Simulation summary

With DFT-r2SCAN, we obtain for Ca2Co4Ga2La (C2/m, no. 12) a net magnetic moment μ of 0.53 μB per atom. With DFT-r2SCAN, we obtain for BaIn3Ge2 (C2/m) a ⟨ε2^inter⟩ (800–2500 nm) of 37. Calculations on GdLuCu2Ge2 (P3m1) with DFT-r2SCAN yield a volume of 18.5 A^3/atom. Calculations on Ba2AgBiO6 (C2/m) with DFT-r2SCAN yield a ΔHf of -1.66 eV/atom. Calculations on C14H14ClN3O (P-1, no. 2) with r2SCAN+rVV10 yield a mean C Bader volume of 9.9 Å³, a mean H Bader volume of 5.3 Å³, a mean O Bader volume of 15.6 Å³, a mean N Bader volume of 14.0 Å³ and a mean Cl Bader volume of 37.1 Å³. Calculations on Ir2MgTa (Pmmm, no. 47) with DFT-r2SCAN yield a spectral reflectance R(λ) at 450 nm of 49 %, a spectral reflectance R(λ) at 550 nm of 48 %, a spectral reflectance R(λ) at 633 nm of 50 % and a spectral reflectance R(λ) at 650 nm of 51 %. With DFT-r2SCAN, we obtain for LaNiSb2 (I4/mmm) an occupation n_5s per Sb atom of 1.6, a DOS-weighted average of E − EF over occupied Sb 5s states of -9.51 eV, an occupation n_5p per Sb atom of 3.5 and a DOS-weighted average of E − EF over occupied Sb 5p states of -2.95 eV. With r2SCAN+rVV10, we obtain for InNb4Te8 (Imm2, no. 44) (remark: elastically unstable) a crystallographic density Dx of 6.89 g cm⁻³. With r2SCAN+rVV10, we obtain for H2ICl2 (C2/c) an unscreened free-carrier plasma energy ħω_p of 2.21 eV, a smallest eigenvalue of the unscreened plasma frequency tensor of 0.02 eV, an energy of the lowest-lying plasmon of 1.94 eV, an optical transparency window width ΔE above the plasmon of 0.49 eV, a solar absorptance at zero transmittance of 77 % and a visible light transmission (VLT) through a 10 nm film of 97 %. With DFT-r2SCAN, we obtain for Pt2RuTa3 (Pmma, no. 51) a bulk resistivity times mean free path along the axis where the product is largest of 16.0 ×10⁻¹⁶ Ω m². With r2SCAN+U, we obtain for Ce2F12Fr5 (C2/m, no. 12) a shortest Ce–F distance of 2.28 Å and a shortest Fr–F distance of 2.80 Å. Calculations on InLa9Sn2 (P4/mmm, no. 123) with DFT-r2SCAN yield an occupation n_5p per In atom of 2.2, a DOS-weighted average of E − EF over occupied In 5p states of -1.16 eV, an occupation n_5s per Sn atom of 1.3, a DOS-weighted average of E − EF over occupied Sn 5s states of -7.10 eV, an occupation n_5p per Sn atom of 2.9 and a DOS-weighted average of E − EF over occupied Sn 5p states of -1.88 eV. With r2SCAN+rVV10, we obtain for C5H5CuN3O5 (Pnma, no. 62) a Néel transition temperature of 11 K, a mean-field ordering temperature of 29 K, a paramagnetic Curie–Weiss temperature of 13 K, a bandwidth of spin-wave excitations of 26 meV and a maximum magnon propagation speed of 4.3 km/s. Calculations on Ca3Pd2Sb3 (Cmcm, no. 63) with DFT-r2SCAN yield a lightness in the CIE L*a*b* color space of 72, an a* value of -1, a b* coordinate in CIELAB colour space of 1 and a chroma (C*ab) of 1. With r2SCAN+U, we obtain for AgNiO6Pu (P-31c, no. 163) a ΔHf of -1.32 eV/atom. With r2SCAN+rVV10, we obtain for InAlS3 (P21/m) a mean In Bader volume of 18.2 Å³, a mean Al Bader volume of 4.8 Å³ and a mean S Bader volume of 28.9 Å³.